| formula | symmetry | case | theory | remark | result |
|---|---|---|---|---|---|
| SiC | F-43m | In on Si's site at the Si core of the 90° Shockley partial, Burgers vector 1/6⟨112⟩, line along ⟨110⟩, glide plane (111), core structure: glide set, with the double-period reconstruction, one defect per 12.3 Å of line | HSE06 on r2SCAN geometries | the same calculation in r2SCAN missed its lab check in Si | binding energy to the dislocation (positive = attractive) at a Fermi level 0.64 eV above the VBM 2.26 eV; binding energy to the dislocation (positive = attractive) at a Fermi level 2.23 eV above the VBM 1.21 eV |
| AlN (aluminium nitride) | P6<sub>3</sub>mc | interstitial N atom at an edge-type threading dislocation (a-type), Burgers vector 1/3⟨11-20⟩, line along [0001], glide plane (1-100), core structure: 4 ring, one defect per 10.0 Å of line | dielectric-dependent r2SCAN hybrid on r2SCAN geometries | the same calculation in r2SCAN missed its lab check in Si; may include the metastable core's own relaxation | E<sub>b</sub> to the dislocation (q = -1, E<sub>b</sub> > 0 attractive) 5.67 eV |